First-principles data

Q: What does DFT (PBEsol) give for tetragonal CaAl2Te4 [P4/nbm] (biaxially strained by -1% in the (001) plane) (remark: without LO-TO splitting)?
A: The highest phonon wavenumber at q = 0 (without LO–TO splitting) is 364 cm^-1.

Task: estimate the DFT (r2SCAN) result for tetragonal BaPt2In2 [I4/mmm] (P = 3 GPa) (remark: without LO-TO splitting).
Answer: highest phonon wavenumber at q = 0 (without LO–TO splitting) 161 cm^-1

Task: estimate the PET-MAD-S 1.6 (machine-learned potential) result for rhombohedral ScCuGa2 [R-3m].
Answer: elastic tensor component C44 52.91 GPa, νH 0.253, longitudinal sound velocity vl (polycrystalline) 5.074 km s⁻¹, shear sound speed (polycrystalline) 2.918 km s⁻¹ and Debye temperature from elastic constants 376.3 K

Q: What does DFT (r2SCAN) give for monoclinic MgZn2AsClI2 [Pm]?
A: The unit-cell parameter a is 6.983 Å, the cell length b is 4.167 Å, the unit cell dimension c is 7.256 Å, the theoretical density is 4.084 g/cm^3, the nearest-neighbor distance averaged over all atoms is 2.483 Å and the conventional unit-cell parameter β is 90.62 deg.